DFT results

SG4 run on monoclinic InZr₂S₄ [P2/m] finished: volume per atom = 24.1 Å³/atom